La2Ni2O5 (P42/m); r²SCAN+rVV10; calculated smallest direct gap: 1.123 eV
B20 nickel monosilicide (P2<sub>1</sub>3); HSEsol; DOS near E<sub>F</sub> (about ±0.4 eV): 0.242 states/eV per atom
Mo1 Re1 S2 Se2 (Pm), nanosheet, 1-layer; r²SCAN+D3(BJ); DOS near E<sub>F</sub> (about ±0.2 eV): 0.500 states/eV per atom
In6Ga2TeSe7, Cd substituting for In (site 3 of 6) in a sheet, 1 in 12; r2SCAN; unit-cell edge length a: 4.030 Å; b-axis length: 13.97 Å; vertical distance between the top and bottom atoms: 5.415 Å; average bond length at the dopant site (4 nearest neighbors): 2.727 Å; relative change in area per atom: 1.076 %
La2 Pd3 Si3 (Pmmn), Pt-for-Pd substitution (PtPd) (site 1 of 3), on 1 of 12 sublattice sites; r2SCAN; unit-cell edge length a: 4.276 Å; b-axis length: 4.281 Å; c-axis lattice parameter: 17.30 Å; average bond length at the dopant site (4 nearest neighbors): 2.470 Å; atomic volume change ΔΩ/Ω<sub>0</sub>: -0.023 %
Al1 Ga1 Ir1 Mn2 Pt1 Rh2 (I2<sub>1</sub>2<sub>1</sub>2<sub>1</sub>); r2SCAN; magnetic moment per atom: 1.15 Bohr magnetons per atom
Cr2 Pd1 V1 (Ama2); r2SCAN (remark: doubtful: the cells may be in different spin or electronic states, so their differences needn't come from the stated change); DOS near E<sub>F</sub> (about ±0.4 eV): 0.856 states/eV per atom; energy of mixing ΔE<sub>mix</sub> (reference states: Cr<sub>3</sub>Pd and V<sub>3</sub>Pd, both in space group Pm-3n): -133.3 meV atom⁻¹
niobium diboride (NbB<sub>2</sub>) (P-3m1), W-for-Nb substitution (WNb), on 1 of 18 sublattice sites; GAM; substitution energy E<sub>sub</sub>: 1.54 eV
C1 N4 Nb3 Ti2 (P-6m2); SG4; DOS near E<sub>F</sub> (about ±0.4 eV): 0.494 states/eV per atom
Au5 Hf1(100) (C2/m), film thickness 17.6 Å; HSE12s; calculated bandgap: 0.00 eV
B7P2As3Sb2 (R3m), Ni substituting for B (next to 1 As and 3 P), 1 in 28; LDA (remark: doubtful); total magnetic moment per cell: 0.000 μ_B; maximum local spin moment: 0.000 μ_B
BeTlCl3 (C2/m), (001) surface, 10.5 Å film; r²SCAN+SOC; CBM depth below vacuum: 2.99 eV
YAgSSe (R-3m), (0001) surface, 10.9 Å film; HSE06; E<sub>vac</sub> − E<sub>VBM</sub>: 6.70 eV
B2 Mo3 (P4/mbm), Cl-for-B substitution (ClB), on 1 of 12 sublattice sites; r2SCAN; DOS near E<sub>F</sub> (about ±0.4 eV): 0.539 states/eV per atom
Fe1 Ni1 Zn2 (P4mm); r²SCAN+rVV10; DOS near E<sub>F</sub> (about ±0.4 eV): 0.451 states/eV per atom; spin polarization P close to the Fermi level: -37.04 %; maximum local spin moment: 2.941 μ_B
La2Au2Ga (P4/mbm), (100) surface, 3.9 Å film; r2SCAN; average nearest-neighbour interatomic distance: 3.075 Å; slab thickness between the outermost nuclei: 2.806 Å; minimum nearest-neighbour distance: 3.069 Å